DFT results

Compound, Space group, Method, Remark, Enthalpy of formation [eV atom⁻¹]
Ag4Ge2S4TeSe, No. 8, DFT-r2SCAN, -, -0.26
Pd2PtAu, No. 123, RPA@PBEsol, doubtful: it includes the strain energy of another functional's geometry, -0.05
Au2Cu3, No. 166, DFT-HSE06, doubtful: it includes the strain energy of another functional's geometry, 0.04
In2AsSb, No. 122, MACE-MPA-0 (machine-learned potential), -, -0.17
ZnHfSb, No. 129, DFT-PBEsol, -, -0.35
GaSbO4, C2/m, optB88-vdW, doubtful: it includes the strain energy of another functional's geometry, -1.67
NbPtGa, F-43m, r²SCAN-L, -, -0.62
LaCoIrGe2, No. 119, DFT-PBEsol, -, -0.70